DFT results

When monoclinic Ti2Al5 (#12) is calculated with rMS-RPBEl, the density of states N(E) averaged over approximately EF ± 0.2 eV is 0.597 states/eV per atom.

When tetragonal RuCo3Al4 (#123) is calculated with vdW-DF2, the volume per atom is 12.9 Å³ per atom.

We ran rVV10 on triclinic SeS (selenium monosulfide) (#1) (+3% biaxial strain in (010), no Poisson relaxation) (remark: doubtful: it relaxed to a cell whose proportions differ from the given one's by over 8%) and found that its calculated direct band gap is 0.965 eV.

We ran SevenNet-0 (machine-learned potential) on monoclinic YPb2NbO6 (#12) and found that its volume per atom is 14.9 Å³ per atom.